Simulation summary

Calculations on the band of the O-H stretch of OH bonded to Hf and Si (one mode per cell) at the reacting site after the step La-O-H* + HfCl4 → La-O-HfCl3* + HCl (earlier: LaCp3 binds at O-H and loses Cp as CpH, then H2O replaces the grafted group's Cp with OH, releasing CpH (twice)) on SiO<sub>2</sub>(101) (α-cristobalite, 4.9 single silanols/nm²) (1.6 nm² cell) with rev-vdW-DF2 (remark: not checked against measurements; the product may have lower forms) yield an infrared intensity (per cell, field normal to the surface) of 6.5 km/mol. With rev-vdW-DF2, we obtain for the band of the rock of CH3 bonded to C (mixed with the twist of CH2 bonded to C and three Mo; the lower in wavenumber of 2 such; one mode per cell) at the reacting site before the step Et* → CH2=CH2* + H* (earlier: Et is adsorbed alone) on bare Mo(110) (1.1 nm² cell) (remark: not checked against measurements) an infrared intensity (per cell, field normal to the surface) of 0.0 km/mol. Calculations on the band of the bend of NH bonded to two Si (5 modes per cell) at the reacting site before the step N-H* + HfCl4 → N-HfCl3* + HCl on β-Si<sub>3</sub>N<sub>4</sub>(10-10) with NH<sub>2</sub> and NH coverages of 4.5 and 4.5 nm⁻² (1.3 nm² cell) with r²SCAN+rVV10 (remark: not checked against measurements) yield an infrared intensity (per cell, field normal to the surface) of 2.4 km/mol. With r²SCAN+rVV10, we obtain for the band of the W-F stretch of F bonded to Ru and W (the higher in wavenumber of 2 such; one mode per cell) at the reacting site after the step WF6 → WF5* + F* on bare Ru(0001) surface (1.0 nm² cell) (remark: not checked against measurements; the product may have lower forms) an infrared intensity (per cell, field normal to the surface) of 0.1 km/mol. With r²SCAN+rVV10, we obtain for the band of the Si-H stretch of SiH bonded to three Si (2 modes per cell) beside the reacting site before the step Ge2H6(g) → GeH3* + GeH3* (at two bonded surface atoms (bare Ge and bare Ge)) on otherwise hydrogen-terminated Si(110) surface (1.3 nm² cell) (remark: not checked against measurements) an infrared intensity (per cell, field normal to the surface) of 21 km/mol. Calculations on the band of the bend of OH bonded to two Hf (the highest in wavenumber of 3 such; one mode per cell) at the reacting site after the step N-H* + MoO2Cl2 → N-MoO2Cl* + HCl on aminated monoclinic HfO2(001), with 3.8 bridging NH2 and 3.8 bridging OH per nm² (1.1 nm² cell) with r²SCAN+rVV10 (remark: not checked against measurements; the product may have lower forms) yield an infrared intensity (per cell, field normal to the surface) of 0.3 km/mol. Calculations on the band of the rock of SiH2 bonded to C and Si (mixed with the motion of the slab's own bonds; Si-Si stretch of SiH2 bonded to C and Si; one mode per cell) at the reacting site after the step SiH3CH3(g) → SiH2CH3* + H* (at the two atoms of one dimer (bare Si and bare Si)) on clean Si<sub>0.5</sub>Ge<sub>0.5</sub>(001)(2×1) (2.5 nm² cell) with r²SCAN+rVV10 (remark: not checked against measurements; the product may have lower forms) yield an infrared intensity (per cell, field normal to the surface) of 0.2 km/mol.